First-principles data

## hydroxylated rutile SnO2(110), with 4.7 terminal OH and 4.7 bridging OH per nm², C atom (in C3H9Si; bonded to 3 H and Si; one of 3 alike) of the adsorbed product of the step O-H* + SiMe3(NMe2) → O-SiMe3* + HNMe2, coverage 0.78 per nm²
r²SCAN ΔSCF on r²SCAN+rVV10 geometries results
remark: not checked against measurements; the product may have lower forms
initial-state C 1s CLS (ref.: C bonded to 3 H and Si in gas-phase DMATMS): 0.09 eV